[r2SCAN ΔSCF on r2SCAN+rVV10 geometries] F-covered Si(100)-p(2×1) with all dimers doubly occupied (one F per dimer Si), surface Si atom (bonded to 3 Si, and to O of the adsorbate; 1.4 Å below the adsorbate-free surface's top heavy atom) beside reacted AlMe2(OiPr) (turned into C5H13AlFO (with F from the slab, on Si)), coverage 0.85 per nm² (remark: its lab check passed, but had no case like this; other products may be lower): Si 2p3/2 XPS peak position on a binding-energy scale zeroed at the adsorbate-free surface's vacuum level and calibrated with one measured line = 106.71 eV, Si 2p3/2 core-level shift with respect to the substrate line = 1.17 eV, initial-state component of the Si 2p3/2 binding energy shift with respect to the substrate line = 0.87 eV, final-state contribution to the Si 2p3/2 core-level shift relative to the substrate peak = 0.30 eV
[PBEsol ΔSCF on r2SCAN+rVV10 geometries] dried amorphous SiO2, with strained, exposed Si and 1.4 free OH per nm², surface Si atom (bonded to H and 3 O; 1.4 Å below the adsorbate-free surface's top heavy atom) beside reacted Si2H6 (split into H5Si2 (on O) and H (on Si)), coverage 0.69 per nm² (remark: its lab check passed, but had no case like this; one small patch, and a learned potential made the glass; the surface is metastable, as it has a lower form; other products may be lower): Si 2p3/2 XPS peak position on a binding-energy scale zeroed at the adsorbate-free surface's vacuum level and calibrated with one measured line = 108.33 eV, Si 2p3/2 core-level shift with respect to the substrate line = -0.25 eV
[RPBE ΔSCF on r2SCAN+rVV10 geometries] bare (010) surface of NiSi (space group Pnma, b < a and b < c), surface Si atom (bonded to 4 Ni and Si, and to Si of the adsorbate; 0.1 Å above the adsorbate-free surface's top heavy atom) beside reacted SiH3Cl (split into SiH3 (on Ni and Si) and Cl (on Si)), coverage 0.89 per nm² (remark: its lab check passed, but had no case like this; the thin slab distorts; the surface is metastable, as it has a lower form; other products may be lower): Si 2p3/2 core-level binding energy (CLBE, Fermi-level reference, aligned to one measured peak) = 99.30 eV, Si 2p3/2 core-level shift with respect to the substrate line = -0.37 eV
[r2SCAN ΔSCF on r2SCAN+rVV10 geometries] bare CoSi2(111), ending in a Si-Co-Si trilayer, surface Si atom (bonded to 3 Co and 3 Si, and to F of the adsorbate; level with the adsorbate-free surface's top heavy atom; one of 3 alike) beside reacted WF6 (split into F5W (on Co and Si) and F (on Si)), coverage 0.91 per nm² (remark: its lab check passed, but had no case like this; other products may be lower): Si 2p3/2 core-level binding energy (CLBE, Fermi-level reference, aligned to one measured peak) = 100.03 eV, Si 2p3/2 core-level shift with respect to the substrate line = 0.64 eV, initial-state component of the Si 2p3/2 binding energy shift with respect to the substrate line = 0.49 eV, final-state contribution to the Si 2p3/2 core-level shift relative to the substrate peak = 0.15 eV